GGA-PBEsol predicts that the (11-20) surface of Co3PdNi in R3m (6.4 Å slab) has a work function φ of 4.61 eV.

DFT-LDA predicts that the (100) surface of V3C in Pmmn (6.2 Å slab) has a work function φ of 4.89 eV.